Computed values

diamond cubic Si (Fd-3m), K on Si's site, neutral, 1 unpaired electron, K relaxed off the site; r²SCAN (remark: rough, as an atom is too loosely held to be harmonic); spring constant for stretching between potassium and each of the 2 closest silicon atoms adjacent to it or to its initial position 3.1 eV/Å²; K–Si bond-stretching force constant (3rd to 4th closest Si atoms among the neighbours of K and of its original site) 2.4 eV/Å²
amorphous InGaZnO_x (In/Ga/Zn molar ratio 1/4/1), O atom (bonded to 1 In and 2 Ga at 1.86 to 2.18 Å), pristine structure from quench run 3; LAK on r2SCAN geometries (remark: such values missed their lab check; a learned potential made the glass); ¹⁷O quadrupolar coupling constant C_Q 4.20 MHz
an In vacancy near the interface of Al2O3 on In-terminated InP(001), 6.5 Å into the InP from interface 1, the upper cation-terminated (001) face of InP against Al2O3, at a site bonded to 4 P, Fermi level at the VBM of InP, against tetragonal In; HISS (remark: one site in one model; the defect moves or rebonds away from this site; a hybrid's energy for a metal is a doubtful reference; not checked against measurements); E$_{form}$(q = 0) 4.34 eV; E$_{form}$(q = -1) 5.93 eV
the aqueous cleavage of the Si-N bond of Si(NH2)3-NH2 (a cluster model of silicon nitride) by acid hydrolysis with H3O⁺, 6 further explicit waters, etchant at 1 mol/L, associative path; B3LYP-D4/C-PCM (remark: this method missed its lab check; ωB97M-V's Si-N barriers are far below those from measured etch rates); Gibbs free energy at 25 °C of the upper point relative to the lower point (points taken from the ωB97M-V barrier) 25.4 kJ/mol
glassy SnO$_{2}$, reaction Sn-O + NH3 → Sn-NH2 + H-O of one molecule with one Sn-O bond, one typical site with d(Sn–O) = 2.12 Å, CN(attacked Sn) = 6 O, CN(leaving O) = 4 Sn, ∠Sn–O–Sn = 95°, 100° and 117° to this bond; transition-state theory on r2SCAN+rVV10 (remark: not checked against measurements; a learned potential made the glass; other bonds change too; includes the molecule's move from another atom, where it may react more easily; no tunnelling or back reaction); log₁₀(k$_{0}$/s⁻¹) at 25 °C, with the zero-point term absorbed into the prefactor k$_{0}$ 14.4; log₁₀(k$_{0}$/s⁻¹) at 400 °C, with the zero-point term absorbed into the prefactor k$_{0}$ 13.5; log₁₀(k$_{0}$/s⁻¹) at 900 °C, with the zero-point term absorbed into the prefactor k$_{0}$ 13.3
In3AlAs4 (P-43m), Rh on In's site, an ordered alloy; r2SCAN+rVV10 with HSE06 band edges (remark: a charge may not be stable); highest stable charge state 2 e; lower end of the stable charge-state range -1 e
ordered Mg$_{0.5}$Zn$_{0.5}$Se (P$\bar{4}$m2), vanadium on the Zn site, atomically ordered alloy; r2SCAN+rVV10; no. of unpaired electrons for defect charge +1 2; no. of unpaired electrons for defect charge 0 3; on-site magnetic moment of V in the +1 charge state, integrated over the PAW sphere 1.93 μ_B; on-site magnetic moment of V in the 0 charge state, integrated over the PAW sphere 2.54 μ_B
P-3m1 HfS$_{2}$ doped with 1.7×10^21 cm^-3 Nb on Hf sites (11.1% substitution), neutral dopants periodically arranged in the layered bulk, cell fixed to the undoped r2SCAN+rVV10 one, spin-orbit interaction omitted; HSE06 on r2SCAN+rVV10 geometries (remark: not checked against measurements; its carriers are neither clearly free nor bound); calculated average energy of the lowest in-gap majority-spin Nb d state, referenced to the valence band maximum 1.05 eV; calculated bottom of the lowest majority-spin Nb d level in the gap (above the valence band edge) 1.00 eV; calculated upper bound of the lowest majority-spin Nb d level within the band gap, measured from the VBM 1.09 eV; fractional occupation of the lowest majority-channel Nb d level in the gap 80 %; share on Nb of the lowest majority-spin Nb d level in the gap 59 %
reaction Rh(C2H4)2(acac)* → Rh(C2H4)(acac)* + C2H4* on Rh(211) precovered with 4.5 Si per nm², 1.78 nm² cell, acac: acetylacetonate; rev-vdW-DF2; length of the breaking Rh-C bond in the transition state 2.62 Å; ν$_{imag}$ of the transition state (magnitude, slab frozen) 194 cm⁻¹; net QTAIM charge on the adsorbate in the transition state -2.10 e; zero-point energy correction to the forward activation energy -0.07 eV
vacancy on an O site near the interface of SiO$_{2}$ with polar-face 4H-SiC (structure model 3), a-SiO$_{2}$, 5.3 Å from interface 1 with the Si-terminated (0001) face of 4H-SiC, 2-Si-bonded site; TASK (remark: one site in one model; not converged with the cell's size; the same calculation in HSE06 missed its lab check); thermodynamic transition level ε(+2/0) relative to the 4H-SiC valence band maximum 0.55 eV
AlP (F$\bar{4}$3m), Mg_Al at the Al core of the 30° Shockley partial dislocation, Burgers vector 1/6⟨112⟩, line along ⟨110⟩, glide plane (111), core structure: glide set, with its core atoms paired along the line, one defect per 15.5 Å of line; HSE06 on r2SCAN geometries (remark: the same calculation in r2SCAN missed its lab check in Si; includes the potential of a charged line, which depends on the cell); E$_{b}$ to the dislocation, attraction positive, E$_{F}$ − E$_{VBM}$ = 55% of E$_{g}$, q = +1 at the core and -1 in the bulk 1.08 eV; dislocation binding energy of the defect with charge -1, positive if attractive 0.18 eV
CH$_{3}$I adsorbed on Al/Cu-terminated η2-CuAl(001) (axes b < c < a); rev-vdW-DF2 (remark: this method missed its lab check on binding energies); adsorption free energy in the harmonic approximation at 200 °C and 10 Pa 0.48 eV; adsorption free energy in the harmonic approximation at 300 °C and 10 Pa 0.69 eV; adsorption free energy in the harmonic approximation at 400 °C and 10 Pa 0.90 eV
α-cristobalite SiO$_{2}$(101) with a surface chlorine density of 4.9 nm⁻², etch step (*O)2SiCl2 + HCl(g) + H2O(g) → (*O)SiCl3 + *OH + H2O(g) (HCl breaking the Si-O back bond, with H2O as the proton's relay; once the site has reacted with 1 HCl), supercell cross-section 1.63 nm²; r2SCAN+rVV10; Si-Cl distance at the transition state (a bond that the reaction forms) 2.29 Å; transition-state O-H distance, shorter of the two bonds made 1.07 Å; O-H bond length at the saddle point, longer of two new bonds 1.65 Å; scissile Cl–H bond length in the transition structure 1.73 Å; scissile O–H bond length in the transition structure 1.02 Å; scissile Si–O bond length in the transition structure 1.76 Å
reaction MoH2Cp2* → MoH2(cyclo[CCHCHCHCH])(Cp)* + H* on Si-terminated tetragonal MoSi2(112) precovered with 3.6 N(CH3)2 per nm², cell cross-section 1.65 nm^2; RPBE//rev-vdW-DF2; transition-state energy referenced to the vapor-phase reactant 4.01 eV
reaction cyclo[C(CH3)CH2CH2CHCH]* → MeCpH* + H* on Hf/N-terminated HfN(100), MeCpH: 1-methylcyclopentadiene; rev-vdW-DF2 (remark: this method missed its lab check); forward barrier E$_{a}$,fwd, referenced to the adsorbed reactant 1.18 eV
baddeleyite (ZrO$_{2}$), Cd on the Zr site, charge -1, spin 1/2, about C1 symmetry, nucleus: O with 3 Zr at 2.08 to 2.17 Å and 1 O at 2.39 Å, 2.39 Å from the atom with the most spin; r2SCAN on HSE06 geometries (remark: this charge is never the stable one); oxygen-17 quadrupole coupling constant (QCC) -2.97 MHz; net unpaired spin inside the atomic Voronoi polyhedron 0.205 electrons
gas-phase protonolysis TS for SiCl(CH$_{3}$)$_{3}$ + PH$_{3}$ → CH$_{3}$SiCl(CH$_{3}$)PH$_{2}$ + CH$_{4}$, singlet pathway; ωB97X-D3(BJ); absolute frequency of the imaginary mode 914 cm⁻¹; silicon–hydrogen interatomic distance for the additional bond joining the reactants 1.68 Å; Si-H Mayer bond order (extra bond between the reactants) 0.25; q$_{Hirshfeld}$ (first reactant fragment) 0.12 e
O vacancy in the near-interface region of SiO$_{2}$ on polar-face Al$_{0.25}$Ga$_{0.75}$N, 1.0 Å into a-SiO$_{2}$ from interface 1, where SiO$_{2}$ meets the metal-polar (0001) face of Al$_{0.25}$Ga$_{0.75}$N, neighbours: 1 Al, 1 Si; HSE06 (remark: one site in one model); total spin magnetic moment (q = +1) 1 μ_B; minimum Si-Al distance across the vacancy (q = +1) 3.27 Å; maximum on-site spin moment from Hirshfeld partitioning, on Si, charge state +1 0.43 μ_B
clean (10$\bar{1}$0) surface of wurtzite ZnO, C atom (in C4H10N; bonded to 2 H, N and C; one of 2 alike) of the adsorbed product of the step SiH2(NEt2)2 → SiH2(NEt2)* + NEt2*, adsorbed at a surface density of 0.75 × 10¹⁴ per cm²; r2SCAN+rVV10 (remark: the product may have lower forms); shortest C–H bond length 1.08 Å; largest bonded C–H distance 1.10 Å; C–N bond length 1.48 Å; interatomic distance between bonded C atoms 1.52 Å; z coordinate relative to the highest non-hydrogen atom of the slab without adsorbate 2.2 Å
hydroxylated α-Al2O3(0001), with 15.3 bridging OH per nm², band of the symmetric C-H stretch of CH3 bonded to C (2 modes per cell) at the reacting site after the step Ru(dmbd)(CO)3 → Ru(dmbd)(CO)2* + CO (dmbd = 2,3-dimethylbutadiene), 1.4 nm² cell; rev-vdW-DF2 (remark: not checked against measurements; the product may have lower forms); infrared intensity per cell for polarization perpendicular to the surface 28 km/mol
wurtzite GaN (P6$_{3}$mc), N vacancy defect neighboring In on the Ga site, charge 0, spin 1/2, about Cs symmetry, nucleus: N with 4 Ga at 1.93 to 1.95 Å, 1.95 Å from the atom with the most spin; r2SCAN on HSE06 geometries; ¹⁴N nuclear quadrupole coupling constant -0.10 MHz; net unpaired spin inside the atomic Voronoi polyhedron 0.089 electrons
monoclinic HfO$_{2}$, Hf vacancy defect neighboring W on the Hf site, N↑ − N↓ equivalent to 0 μB at q = 0 and 1 μB at q = -1; DD-r2SCAN (remark: one charge is never the lowest (negative U); such values missed their lab check); reorganisation energy λ for q = -1, starting at the q = 0 equilibrium geometry 3.31 eV
pre-reaction complex of the gas-phase protonolysis ZnCl$_{2}$ + CH$_{3}$CH(CH$_{3}$)OH → Zn(CH$_{3}$CH(CH$_{3}$)O)Cl + HCl, S = 0; ωB97X-D3(BJ); r_Zn–Cl (bond cleaved in the reaction) 2.14 Å; Mayer bond index of the Zn-Cl bond that the reaction cleaves 1.01; r_H–O (bond cleaved in the reaction) 0.97 Å; Mayer bond index of the H-O bond that the reaction cleaves 0.95; Zn–O distance (bond formed in the reaction) 2.08 Å; MBO(Zn–O) for the bond formed during the reaction 0.30
amorphous InGaZnO4 of low density (4.75 g/cm³), In atom (neighbours O at 2.06, 2.06, 2.10, 2.16 and 2.35 Å; nearest metal Ga at 3.17 Å; 6.18 Å from the defect) at an O vacancy (charge +1; the missing O was bonded to 1 In, 1 Ga and 2 Zn; nearest metals Ga at 2.0 Å, In at 2.1 Å, Zn at 2.7 Å, Zn at 2.8 Å and In at 3.3 Å); LAK on r2SCAN geometries (remark: a learned potential made the glass; this form is never the stable one in HSE06); local s spin magnetization inside the PAW sphere 0.003 electrons; p spin population ρ$_{p}$ inside the atom's PAW sphere 0.002 electrons; d contribution to the atomic spin moment inside the PAW sphere 0.001 electrons